With r²SCAN, we obtain for interstitial Ni in BaLa8CoSi6O26 [P3] a V(host + one Ni atom) − V(host) of 22.7 Å^3 and a change in total magnetization of the cell upon insertion of one Ni atom of 0.75 μB. With r²SCAN, we obtain for nickel at an interstitial site in In2Al4O9 [P-3c1, no. 165] a V(host + one Ni atom) − V(host) of 23.0 Å^3 and a change in total magnetization of the cell upon insertion of one Ni atom of 1.06 μB. With r²SCAN, we obtain for nickel at an interstitial site in Al3O3N [R-3m, no. 166] a V(host + one Ni atom) − V(host) of 14.9 Å^3 and a change in total magnetization of the cell upon insertion of one Ni atom of 0.00 μB. With r2SCAN+rVV10, we obtain for nickel at an interstitial site in Cs2Sr3Cl8 [C2/m, no. 12] a V(host + one Ni atom) − V(host) of -195.8 Å^3 and a change in total magnetization of the cell upon insertion of one Ni atom of 0.00 μB.